Calculated properties

Q: What does rev-vdW-DF2 give for the reaction CH3CCHCCH* → CH3CCHC* + CH* on Al-terminated Ni2Al3(10-11)?
A: The length of the breaking C-C bond at the TS is 2.30 Å, the imaginary frequency of the transition state (magnitude, rigid slab) is 271 1/cm, the total net Bader charge of the adsorbed species in the TS geometry is -4.02 e and the ZPE(TS) − ZPE(reactant state) is -0.06 eV.

Q: What does rev-vdW-DF2 give for the reaction CCCH(O)O* → HCOO* + C2* on Ir(100)?
A: The length of the breaking C-C bond at the TS is 1.90 Å, the imaginary frequency of the transition state (magnitude, rigid slab) is 365 1/cm, the total net Bader charge of the adsorbed species in the TS geometry is -1.24 e and the ZPE(TS) − ZPE(reactant state) is -0.07 eV.

Task: estimate the rev-vdW-DF2 result for CH₃C(C)CH* → CH₃CC* + CH* on Al/Ru-terminated RuAl(110).
Answer: length of the breaking C-C bond at the TS 1.96 Å, imaginary frequency of the transition state (magnitude, rigid slab) 348 1/cm, total net Bader charge of the adsorbed species in the TS geometry -1.48 e and ZPE(TS) − ZPE(reactant state) -0.08 eV